crystal, case, method, smallest-magnitude principal value of the ¹⁴N hyperfine tensor [MHz], principal component of A(¹⁴N) with the second-largest magnitude [MHz], principal ¹⁴N hyperfine coupling constant of largest magnitude [MHz], core contribution to A_iso(¹⁴N) [MHz]
AlN, "defect pair of Ga on the Al site and Y on the Al site, charge +1, spin 1/2, about C1 symmetry, nucleus: N with 3 Al at 1.88 to 1.90 Å and 1 Ga at 1.90 Å, 2.85 Å from the atom with the most spin", HSE06, -1.31, -1.35, 11.3, -4.11
beta-Si3N4, "defect pair of Al on the Si site and Mg on the Si site, charge 0, spin 1/2, about C1 symmetry, nucleus: N with 2 Si at 1.73 Å and 1 Mg at 2.05 Å, with the most spin", HSE06, -11.9, -12.1, 89.3, -33.4
GaN, "defect pair of Mg on the Ga site and Mn on the Ga site, charge 0, spin 3/2, about Cs symmetry, nucleus: N with 1 Mn at 1.81 Å, 2 Ga at 1.97 to 1.98 Å and 1 Mg at 2.12 Å, 1.81 Å from the atom with the most spin", HSE06, -0.80, -2.89, -8.62, 2.12